r²SCAN gives LaRu2Ga2B (space group P4/mmm) an imaginary part of the interband dielectric function at 0.5 eV of 48, an imaginary part of the interband dielectric function at 0.75 eV of 39, an imaginary part of the interband dielectric function at 1 eV of 37, an imaginary part of the interband dielectric function at 1.25 eV of 26, an imaginary part of the interband dielectric function at 1.5 eV of 15 and an imaginary part of the interband dielectric function at 2 eV of 16.
r²SCAN predicts that NbO$_{2}$ (niobium(IV) oxide) (space group P2/c) has an imaginary part of the interband dielectric function at 0.5 eV of 25, an imaginary part of the interband dielectric function at 0.75 eV of 28, an imaginary part of the interband dielectric function at 1 eV of 20, an imaginary part of the interband dielectric function at 1.25 eV of 20, an imaginary part of the interband dielectric function at 1.5 eV of 14 and an imaginary part of the interband dielectric function at 2 eV of 5.6.
r²SCAN predicts that intermetallic Y$_{2}$RhCuGa$_{4}$ (space group Amm2) has an imaginary part of the interband dielectric function at 0.5 eV of 49, an imaginary part of the interband dielectric function at 0.75 eV of 33, an imaginary part of the interband dielectric function at 1 eV of 26, an imaginary part of the interband dielectric function at 1.25 eV of 30, an imaginary part of the interband dielectric function at 1.5 eV of 23 and an imaginary part of the interband dielectric function at 2 eV of 21.
r2SCAN+rVV10 gives the zirconium titanium selenide ZrTiSe$_{4}$ (space group P2/m) an imaginary part of the interband dielectric function at 0.5 eV of 1.1, an imaginary part of the interband dielectric function at 0.75 eV of 4.9, an imaginary part of the interband dielectric function at 1 eV of 8.8, an imaginary part of the interband dielectric function at 1.25 eV of 11, an imaginary part of the interband dielectric function at 1.5 eV of 18 and an imaginary part of the interband dielectric function at 2 eV of 15.
r²SCAN predicts that the thorium copper germanide ThCu$_{2}$Ge$_{2}$ (space group I4/mmm) has an imaginary part of the interband dielectric function at 3 eV of 17 and an imaginary part of the interband dielectric function at 5 eV of 9.9.
r²SCAN predicts that C2 O6 Sr1 Tl1 (space group C2/c) has an imaginary part of the interband dielectric function at 3 eV of 1.3 and an imaginary part of the interband dielectric function at 5 eV of 1.0.
r²SCAN gives intermetallic ZnInGa$_{3}$ (space group I4mm) an imaginary part of the interband dielectric function at 0.5 eV of 85, an imaginary part of the interband dielectric function at 0.75 eV of 61, an imaginary part of the interband dielectric function at 1 eV of 60, an imaginary part of the interband dielectric function at 1.25 eV of 59, an imaginary part of the interband dielectric function at 1.5 eV of 74 and an imaginary part of the interband dielectric function at 2 eV of 37.
r²SCAN gives Y3Mg7Ir4 (space group C2/m) an imaginary part of the interband dielectric function at 3 eV of 13 and an imaginary part of the interband dielectric function at 5 eV of 4.4.
r²SCAN predicts that TiRhIn (space group P4/mmm) has an imaginary part of the interband dielectric function at 0.5 eV of 47, an imaginary part of the interband dielectric function at 0.75 eV of 60, an imaginary part of the interband dielectric function at 1 eV of 35, an imaginary part of the interband dielectric function at 1.25 eV of 30, an imaginary part of the interband dielectric function at 1.5 eV of 21 and an imaginary part of the interband dielectric function at 2 eV of 20.
r²SCAN predicts that intermetallic HfZr$_{2}$Au$_{6}$ (space group C2/m) has an imaginary part of the interband dielectric function at 0.5 eV of 44, an imaginary part of the interband dielectric function at 0.75 eV of 33, an imaginary part of the interband dielectric function at 1 eV of 24, an imaginary part of the interband dielectric function at 1.25 eV of 22, an imaginary part of the interband dielectric function at 1.5 eV of 19 and an imaginary part of the interband dielectric function at 2 eV of 21.
r²SCAN predicts that Bi1 C2 In1 Sc4 (space group P-6m2) has an imaginary part of the interband dielectric function at 0.5 eV of 21, an imaginary part of the interband dielectric function at 0.75 eV of 31, an imaginary part of the interband dielectric function at 1 eV of 36, an imaginary part of the interband dielectric function at 1.25 eV of 19, an imaginary part of the interband dielectric function at 1.5 eV of 13 and an imaginary part of the interband dielectric function at 2 eV of 13.
r²SCAN predicts that YAu4Zn6 (space group P-6m2) has an imaginary part of the interband dielectric function at 3 eV of 8.9 and an imaginary part of the interband dielectric function at 5 eV of 5.7.
r2SCAN+rVV10 gives Sb2 Sn1 Te4 (space group Cmcm) an imaginary part of the interband dielectric function at 0.5 eV of 5.3, an imaginary part of the interband dielectric function at 0.75 eV of 28, an imaginary part of the interband dielectric function at 1 eV of 46, an imaginary part of the interband dielectric function at 1.25 eV of 51, an imaginary part of the interband dielectric function at 1.5 eV of 46 and an imaginary part of the interband dielectric function at 2 eV of 39.
r²SCAN gives intermetallic NiCuAl (space group P6$_{3}$/mmc) an imaginary part of the interband dielectric function at 3 eV of 11 and an imaginary part of the interband dielectric function at 5 eV of 8.5.
r²SCAN gives the magnesium zirconium nitride MgZr$_{3}$N (space group Cmcm) an imaginary part of the interband dielectric function at 3 eV of 12 and an imaginary part of the interband dielectric function at 5 eV of 6.5.
r²SCAN predicts that intermetallic Co$_{2}$Ni$_{4}$Cu (space group R-3m) has an imaginary part of the interband dielectric function at 0.5 eV of 68, an imaginary part of the interband dielectric function at 0.75 eV of 44, an imaginary part of the interband dielectric function at 1 eV of 31, an imaginary part of the interband dielectric function at 1.25 eV of 30, an imaginary part of the interband dielectric function at 1.5 eV of 26 and an imaginary part of the interband dielectric function at 2 eV of 19.
r²SCAN gives Ca2Al (space group Pnma) an imaginary part of the interband dielectric function at 0.5 eV of 47, an imaginary part of the interband dielectric function at 0.75 eV of 41, an imaginary part of the interband dielectric function at 1 eV of 27, an imaginary part of the interband dielectric function at 1.25 eV of 29, an imaginary part of the interband dielectric function at 1.5 eV of 23 and an imaginary part of the interband dielectric function at 2 eV of 14.
r²SCAN predicts that Ni5Ga6 (space group Immm) has an imaginary part of the interband dielectric function at 0.5 eV of 116, an imaginary part of the interband dielectric function at 0.75 eV of 53, an imaginary part of the interband dielectric function at 1 eV of 27, an imaginary part of the interband dielectric function at 1.25 eV of 15, an imaginary part of the interband dielectric function at 1.5 eV of 10 and an imaginary part of the interband dielectric function at 2 eV of 13.
r2SCAN+rVV10 predicts that As4 Te1 Y5 (space group Immm) has an imaginary part of the interband dielectric function at 0.5 eV of 9.3, an imaginary part of the interband dielectric function at 0.75 eV of 2.1, an imaginary part of the interband dielectric function at 1 eV of 0.98, an imaginary part of the interband dielectric function at 1.25 eV of 0.65, an imaginary part of the interband dielectric function at 1.5 eV of 1.5 and an imaginary part of the interband dielectric function at 2 eV of 6.4.
r²SCAN predicts that Al2 Pd1 Rh2 Zn1 Zr3 (space group Amm2) has an imaginary part of the interband dielectric function at 0.5 eV of 79, an imaginary part of the interband dielectric function at 0.75 eV of 31, an imaginary part of the interband dielectric function at 1 eV of 31, an imaginary part of the interband dielectric function at 1.25 eV of 24, an imaginary part of the interband dielectric function at 1.5 eV of 27 and an imaginary part of the interband dielectric function at 2 eV of 26.
r²SCAN gives the titanium zinc oxide Ti$_{3}$ZnO (space group Cmcm) an imaginary part of the interband dielectric function at 0.5 eV of 31, an imaginary part of the interband dielectric function at 0.75 eV of 31, an imaginary part of the interband dielectric function at 1 eV of 29, an imaginary part of the interband dielectric function at 1.25 eV of 26, an imaginary part of the interband dielectric function at 1.5 eV of 26 and an imaginary part of the interband dielectric function at 2 eV of 22.
r2SCAN+rVV10 gives Ca2InBiAs (space group P21/m) an imaginary part of the interband dielectric function at 3 eV of 11 and an imaginary part of the interband dielectric function at 5 eV of 7.9.
r²SCAN gives LaY2HfN4 (space group P2/m) an imaginary part of the interband dielectric function at 0.5 eV of 0.12, an imaginary part of the interband dielectric function at 0.75 eV of 1.5, an imaginary part of the interband dielectric function at 1 eV of 1.3, an imaginary part of the interband dielectric function at 1.25 eV of 0.45, an imaginary part of the interband dielectric function at 1.5 eV of 0.28 and an imaginary part of the interband dielectric function at 2 eV of 0.65.
r²SCAN predicts that ZrPt3Zn2 (space group P-3m1) has an imaginary part of the interband dielectric function at 0.5 eV of 126, an imaginary part of the interband dielectric function at 0.75 eV of 51, an imaginary part of the interband dielectric function at 1 eV of 32, an imaginary part of the interband dielectric function at 1.25 eV of 23, an imaginary part of the interband dielectric function at 1.5 eV of 22 and an imaginary part of the interband dielectric function at 2 eV of 16.
r²SCAN predicts that CaRhAs (space group P213) has an imaginary part of the interband dielectric function at 3 eV of 11 and an imaginary part of the interband dielectric function at 5 eV of 5.1.
r²SCAN gives intermetallic Pd$_{2}$Au$_{2}$Sn (space group Imma) an imaginary part of the interband dielectric function at 3 eV of 10 and an imaginary part of the interband dielectric function at 5 eV of 6.1.
r²SCAN predicts that intermetallic YScPdAg (space group P4mm) has an imaginary part of the interband dielectric function at 3 eV of 5.0 and an imaginary part of the interband dielectric function at 5 eV of 7.7.
r²SCAN gives intermetallic SrPdAg$_{3}$ (space group P2$_{1}$/m) an imaginary part of the interband dielectric function at 3 eV of 6.8 and an imaginary part of the interband dielectric function at 5 eV of 4.2.
r2SCAN+rVV10 predicts that La4SnAsS2 (space group P2/m) has an imaginary part of the interband dielectric function at 3 eV of 7.7 and an imaginary part of the interband dielectric function at 5 eV of 6.6.
r²SCAN predicts that Ca1 Ni2 P1 Si1 (space group I4mm) has an imaginary part of the interband dielectric function at 3 eV of 11 and an imaginary part of the interband dielectric function at 5 eV of 6.2.
r²SCAN gives intermetallic Sc$_{2}$Ni$_{2}$Ga (space group Immm) an imaginary part of the interband dielectric function at 3 eV of 14 and an imaginary part of the interband dielectric function at 5 eV of 8.1.
r²SCAN predicts that Mg6ZnGa2 (space group Immm) has an imaginary part of the interband dielectric function at 3 eV of 12 and an imaginary part of the interband dielectric function at 5 eV of 2.8.